Computed values

Ru(acac)3* → Ru(acac)2* + acac* on CH3-modified Ru(10-15) (CH3 coverage 4.1 nm⁻²), 1.69 nm² cell, acac: acetylacetonate by r2SCAN+rVV10//rev-vdW-DF2 (remark: the same calculation in rev-vdW-DF2 missed its lab check on clean surfaces' barriers; any barrier to entering the layer is left out) => transition-state energy relative to the gas-phase reactant -3.66 eV
gas-phase ion-pair formation e⁻ + Cr(CO)4(NMe3) → Cr(CO)4⁻ + NMe3⁺ + e⁻ by PBE0-D3(BJ)//ωB97X-D3(BJ) (remark: not checked against measurements) => thermochemical threshold Eth(0 K) 7.24 eV
amorphous In-Ga-O with In:Ga = 1:5, Ga atom (bonded to 6 O at 1.80 to 2.23 Å), defect-free, melt-quenched sample 5 by LAK on r2SCAN geometries (remark: such values missed their lab check; a learned potential made the glass) => ⁷¹Ga quadrupole coupling C_Q (eQV_zz/h) -38.6 MHz
ordered Hf0.5Zr0.5O2 (Pc), tungsten-yttrium pair (W(Hf)–Y(Hf)), polar orthorhombic phase, Hf and Zr in alternate (001) planes, charge -1, spin 1, about C1 symmetry, nucleus: Y with 7 O at 2.16 to 2.35 Å, part of the defect, 3.51 Å from the atom with the most spin by PBEsol on HSE06 geometries (remark: hardly checked against measurements for such a metal; the isotropic part lacks core polarization) => ⁸⁹Y isotropic hyperfine coupling constant -2.13 MHz, ⁸⁹Y uniaxial hyperfine constant (A∥ − a_iso)/2 -0.18 MHz
wurtzite AlN, silicon-vacancy pair (Si(Al)–V(Al)), net magnetization 3 μB (q = +1), 2 μB (q = 0) by HSE06 (remark: the spin is unsure) => ΔQ (+1/0) 1.01 amu^½ Å, largest atom displacement on changing charge state, +1/0 0.09 Å
bare WC(0001), ending in W, ordered monolayer of the phosphonic acid C8H19O3P (R-PO(OH)2 → RPO3H* + ½ H2, R = octyl), packing density 3.9 molecules/nm², 2 per supercell by rev-vdW-DF2 (remark: this kind of calculation missed its lab check; such tilts were far too large) => mean θ_tilt (tail axis to surface normal) 44.5 deg
clean Rh(111), band of the antisymmetric N-C stretch of CH3 bonded to N (mixed with the rock of CH3 bonded to N; the lower in wavenumber of 2 such; one mode per cell) at the reacting site after the step SiMe3(NMe2) → SiMe3* + NMe2*, A_cell = 1.0 nm² by r2SCAN+rVV10 (remark: such values missed their lab check in r2SCAN+rVV10; the product may have lower forms) => harmonic wavenumber 1020 cm^-1, harmonic wavenumber with deuterium substituted for hydrogen 798 cm^-1
beta-Ga2O3 (C2/m), titanium-zinc pair (Ti(Ga)–Zn(Ga)), charge +1, spin 1/2, on the Ga site with 4 O at a mean 1.84 Å and the Ga site with 6 O at a mean 2.00 Å, about C1 symmetry, nucleus: Zn with 4 O at 1.90 to 1.99 Å, part of the defect, 1.99 Å from the atom with the most spin by DD-PBE0 on HSE06 geometries => ⁶⁷Zn electric quadrupole coupling e²qQ/h 21.5 MHz, N↑ − N↓ in the atom's Voronoi cell 0.003 electrons
a-SiC:H with 42 at.% H (modeled as Si40C44H60), reaction Si-Si + H2S → Si-SH + H-Si of one molecule with one Si-Si bond, for cleavage of one typical 2.39 Å bond between the Si under attack (bound to 1 H, 2 C, 1 Si) and the departing Si (bound to 2 C, 2 Si, at 95°, 115° and 130° to that bond) by r2SCAN on r2SCAN+rVV10 geometries (remark: the same calculation in r2SCAN+rVV10 missed its lab check on reaction energies; the glass is a bond-switching model) => reaction energy relative to the gas-phase molecule and the pristine glass (negative = exothermic) 1.59 eV
m-ZrO2, aluminum-chlorine pair (Al(Zr)–Cl(O)), charge -1, spin 1/2, on the O site with 3 Zr at a mean 2.09 Å, about C1 symmetry, nucleus: Cl with 1 Al at 2.33 Å and 2 Zr at 2.52 to 2.53 Å, part of the defect, 2.52 Å from the atom with the most spin by r2SCAN on HSE06 geometries => ³⁵Cl quadrupole coupling constant -14.9 MHz, N↑ − N↓ in the atom's Voronoi cell 0.009 electrons
BN (F-43m), Be on B's site next to C on N's site, charge -1, spin 1/2, about C3v symmetry, nucleus: C with 3 B at 1.55 Å and 1 Be at 1.82 Å, part of the defect and with the most spin by HSE06 => ¹³C Fermi contact term a 39.7 MHz, b(¹³C) (where A∥ = a + 2b) 62.3 MHz, N↑ − N↓ in the atom's Voronoi cell 0.562 electrons, s-projected spin magnetization within the atom's PAW sphere 0.017 electrons, net p-electron spin within the atom's projector augmented-wave sphere 0.347 electrons
alpha-quartz SiO2 (P3_221), boron-zirconium pair (B(Si)–Zr(Si)), charge 0, spin 1/2, about C1 symmetry, nucleus: Si with 4 O at 1.60 to 1.61 Å, 4.3 Å from the atom with the most spin by HSE06 => N↑ − N↓ in the atom's Voronoi cell 0.001 electrons